When Sc2MnRu5Si2 (P4/mbm) is calculated with DFT-r2SCAN, the mean Bader atomic volume of scandium is 10.3 Å³, the mean Bader atomic volume of manganese is 11.2 Å³, the mean Bader atomic volume of ruthenium is 19.2 Å³ and the mean Bader atomic volume of silicon is 10.1 Å³. We ran DFT-HSE06 on the Na-Am-Bi compound Na3AmBi2 (P-3m1) and found that its computed energy gap is 0.00 eV. We ran DFT-r2SCAN on Ba2PtZn3 (Fmmm) and found that its unscreened Drude ħω_p is 3.99 eV, its lowest unscreened intraband plasma energy over electric-field directions is 3.35 eV, its energy of the lowest plasmon mode is 8.81 eV, its quasi-static Q_LSPR (−ε_1/ε_2) at 633 nm is 0.95, its opaque-surface solar absorptance α_sol is 37 % and its T_vis of a 10 nm film is 46 %. When ScInMo2O8 (scandium indium molybdenum oxide) (P-3m1) is calculated with r2SCAN+U, the B/G ratio is 2.05, the longitudinal sound velocity is 4.14 km s⁻¹, the transverse sound velocity is 2.25 km s⁻¹, the average sound speed v_avg is 2.51 km s⁻¹, the Debye temperature is 286 K and the κ_L,min is 0.70 W m-1 K-1. We ran DFT-r2SCAN on the Ca-Y-Cu compound CaYCu4 (Imm2) and found that its N(E_F) is 0.52 per eV per atom. When AgZr(BO3)2 (C2/c) is calculated with DFT-HSE06, the computed E_g (direct) is 1.87 eV. We ran r2SCAN+rVV10 on YAgTe2 (yttrium silver telluride) (Amm2) and found that its R(450 nm) is 33 %, its R(550 nm) is 36 %, its R(633 nm) is 36 % and its R(650 nm) is 36 %. When wurtz-kesterite Ag2FeSiS4 is calculated with DFT-r2SCAN, the average spin moment per Fe atom including induced moments is 4 μ_B. When the Mg-Hf-Pt compound MgHf2Pt2 (P4/mbm) is calculated with DFT-r2SCAN, the interband contribution to ε_2 at 3 eV is 13 and the interband contribution to ε_2 at 5 eV is 8.2. When the Ca-Ni-Pd-Sn compound Ca2NiPd3Sn4 (P-4m2) is calculated with DFT-r2SCAN, the real permittivity ε′ at 633 nm is -9.3 and the ε″(633 nm) is 10. We ran DFT-r2SCAN on Y6AuSe3S2 (C2/m) and found that its yttrium 4d density of states at the Fermi energy per eV per yttrium atom is 0.53, its gold 5d density of states at the Fermi energy per eV per gold atom is 0.053, its selenium 4p density of states at the Fermi energy per eV per selenium atom is 0.080 and its sulfur 3p density of states at the Fermi energy per eV per sulfur atom is 0.049. We ran DFT-r2SCAN on the Mn-Co-Ir compound MnCo3Ir12 (P4/mmm) and found that its size of the spin moment per manganese atom with spin-orbit interaction included is 3.42 μ_B, its size of the spin moment per cobalt atom with spin-orbit interaction included is 1.92 μ_B and its total spin moment M_spin with spin–orbit coupling (SOC) is 0.22 μB per formula unit.